BeHg₁₇Mg₁₈S₃₆ (C2, monoclinic) / r2SCAN / modulus of rigidity: 18 GPa / modulus of elasticity in tension: 49 GPa
BaPd2Cd3 (P6/mmm) / r²SCAN+rVV10 / magnetic moment: 0.00 μB per atom
Al₄Co₅Si (P4/mmm, tetragonal) / r2SCAN / modulus of rigidity: 119 GPa / modulus of elasticity in tension: 298 GPa
N₄Sc₄Zr (I4/m, tetragonal) / PBEsol / atomic volume: 12.6 Å³ per atom
CoFe₉Tc₃ (P1, triclinic) / r2SCAN / ΔHf: 0.02 eV atom⁻¹
B₂₄O₄₈PtSc₇ (P1, triclinic) / r2SCAN / mass per unit volume: 2.83 g/cc / energy above the convex hull of competing phases: 60 meV per atom / cohesive energy (E_coh): 6.73 eV atom⁻¹
O₁₅TeZn₁₆ (Cm, monoclinic) / B3LYP / ΔHf: -1.52 eV atom⁻¹
magnesium pyrovanadate (Mg₂V₂O₇) (C2/c, monoclinic) / r2SCAN / modulus of rigidity: 35 GPa / modulus of elasticity in tension: 88 GPa
La₂OSe₂ (P2₁/c, monoclinic), element: H / the filling of voids (a learned potential's choice of filling) / inserted H per f.u.: 1
Co₅GaMn₄ (R3̄m, rhombohedral) / r2SCAN / modulus of rigidity: 98 GPa / modulus of elasticity in tension: 248 GPa
CaHfAs2 (R-3m), (10-14) surface / r2SCAN / work function Φ: 4.05 eV
CInV₂ (P6₃/mmc, hexagonal) / PBEsol / Wulff-shape surface energy Σγ_hkl A_hkl/ΣA_hkl: 2.014 J/m2 / Wulff area fraction of the main facet family: 40 % / Wulff shape flatness: 1 / crystal elongation from the Wulff construction: 1.02 / degree of sphericity of the equilibrium crystal habit: 0.93 / energy of formation for a particle 5 nanometres in size: -0.222 eV atom⁻¹
CoNi₇Si₈ (P1̄, triclinic), dilute In dopant / r2SCAN / E_sol(In): 1.00 eV / solution energy of In at the solubility limit: 1.00 eV / relaxation volume of the In solute: 8.6 Å3
InNbO₃ (R3̄, rhombohedral) / HSE06 / magnetic moment: 0.00 μB per atom
Ca₄O₉V₂ (P3̄c1, trigonal) / DD-RSH-CAM / calculated minimum direct energy gap less the fundamental gap with the dielectric-dependent range-separated hybrid DD-RSH-CAM: 0.02 eV
Cu₂GeNi₄Si (P4/mmm, tetragonal) / r2SCAN / bulk modulus K: 203 GPa
copper metavanadate (CuV₂O₆) (P1̄, triclinic), start: r²SCAN / spin-polarised G₀W₀@r²SCAN (with r²SCAN+U's spin-orbit coupling added) / G0W0 quasiparticle band gap including spin-orbit coupling (r2SCAN starting point): 2.72 eV / energy separation between spin-up and spin-down conduction band minima from single-shot GW on r2SCAN with SOC: 0.00 eV / energy of the lowest unoccupied d level above the conduction band minimum (G0W0 on r2SCAN, with SOC): 0.00 eV
CdGeTe₄Tl₂ (I4̄2m, tetragonal) / the study of doping limits (r²SCAN, against HSE06's band edges) / n-type doping limit (E_CBM − EF): 0.21 eV
Fe₉Mn₃Rh(122̄) (P1, triclinic) / r2SCAN / surface energy per unit area: 2.13 J/m2
Co₄SmSn₆ (I4̄2m, tetragonal) / r²SCAN+rVV10 (remark: 4f moments left out) / largest local moment: 0.54 Bohr magnetons / spontaneous magnetization: 0.11 T / magnitude of the spin polarization at the Fermi level: 8 % / ferromagnetic stabilization energy relative to the lowest competing magnetic order: 10 meV per magnetic atom
FeZn2 (Cmcm) / r2SCAN / atomic volume: 13.1 Å³ per atom
AgCu₄Er (F4̄3m, cubic) / r2SCAN / E_ads(H) from r2SCAN: -0.57 eV / E_ads(S) from r2SCAN: -2.92 eV
GeLuRh(201) (Pnma, orthorhombic) / r²SCAN+rVV10 / work function Φ: 4.00 eV
As₂BaMnO₈(112) (C2/m, monoclinic) / r²SCAN+U / surface energy per unit area: 0.75 J/m2